DFT results

the reaction SiN* → N* + Si* on Si-terminated MnP-type RhSi(011) (axes b < a < c) | rev-vdW-DF2 | N-Si distance in the transition state (breaking bond): 2.45 Å | magnitude of the transition state's imaginary frequency (rigid slab): 213 cm-1 | net Bader charge on the adsorbate in the transition state: -1.12 e | zero-point correction to the forward barrier: -0.04 eV
gas-phase reaction Ru(PhEt)(chd) → Ru(PhEt) + chd, PhEt: ethylbenzene, chd: 1,3-cyclohexadiene | rev-vdW-DF2//PBE0-D3(BJ) (remark: not checked against measurements) | reaction enthalpy at 298 K: 373.2 kJ/mol
reaction Al(EtCp)Cl2* → AlCl2* + (EtCp)* on Al/Ir-terminated IrAl(110) | rev-vdW-DF2 (remark: this method puts whole depositions too far uphill) | reaction energy (each species adsorbed separately): 0.03 eV
a-InGaZnO4 (low density, 5.24 g/cc), In atom (bonded to 5 O at 2.06 to 2.15 Å), quenched, defect-free, sample ID 1 | HSE06 on r2SCAN geometries (remark: such values missed their lab check, which had only other elements; a learned potential made the glass) | quadrupole coupling C_Q of ¹¹⁵In: 233 MHz